Computed values

Q: What does RPBE ΔSCF on r²SCAN+rVV10 geometries give for a C atom (in C2H6In; bonded to 3 H and In; one of 2 alike) of the adsorbed product of the step InMe3 → InMe2* + Me* on clean Ru(0001) (coverage 0.99 per nm²) (remark: not checked against measurements; the product may have lower forms)?
A: The C 1s binding energy shift with respect to C bound to 3 H and one In in gaseous trimethylindium after addition of the adsorbate-free substrate's work function is -1.56 eV.

Q: What does r²SCAN ΔSCF on r²SCAN+rVV10 geometries give for a C atom (in C5H7HfO2; bonded to H, 2 C and Hf; one of 5 alike) of the adsorbed product of the step O-Hf(C5H5)(NMe2)(OH)* + H2O → O-Hf(C5H5)(OH)2* + HNMe2 (earlier: HfCp(NMe2)3 binds at O-H and loses NMe2 as HNMe2, then H2O replaces the grafted group's NMe2 with OH, releasing HNMe2) on α-cristobalite SiO2(101) with 4.9 single silanols per nm² (coverage 0.61 per nm²) (remark: not checked against measurements; the product may have lower forms)?
A: The shift in carbon 1s binding energy from that of carbon bonded to H, 2 C and Hf in gaseous cyclopentadienyltris(dimethylamido)hafnium is 0.61 eV, the initial-state part of the C 1s shift (relative to C bonded to H, 2 C and Hf in gaseous HfCp(NMe2)3) is 0.94 eV and the final-state (screening) part of the C 1s shift (relative to C bonded to H, 2 C and Hf in gaseous HfCp(NMe2)3) is -0.33 eV.

Task: estimate the HSE06 ΔSCF on r²SCAN+rVV10 geometries result for a C atom (in CHO2; bonded to H and 2 O) of reacted HCOOH (split into CHO2 (on Hf) and H (on O)) on amorphous HfO₂ with a surface OH density of 6.7 nm⁻² (coverage 0.84 per nm²) (remark: not checked against measurements; one small patch, and a learned potential made the glass; other products may be lower; less sure, as electrons probably drifted into a level that the hole pulls down).
Answer: C 1s XPS chemical shift with respect to C bound to H and 2 O in gas-phase HCOOH -2.68 eV